Compound, System, Functional, Remark, O-Zn bond distance [Å], O-Ga bond distance [Å], O–Ta bond length to the adsorbate [Å]
amorphous InGaZnO4 with 6.9 OH per nm², "surface O atom (bonded to Zn and Ga, and to Ta of the adsorbate; 0.6 Å below the adsorbate-free surface's top heavy atom) beside the adsorbed product of the step O-H* + Ta(NtBu)(NEt2)3 → O-Ta(NtBu)(NEt2)2* + HNEt2, coverage 0.86 per nm²", r2SCAN+rVV10, "one small patch, and a learned potential made the glass; the surface is metastable, as it has a lower form; the product may have lower forms", 1.88, 1.93, 2.08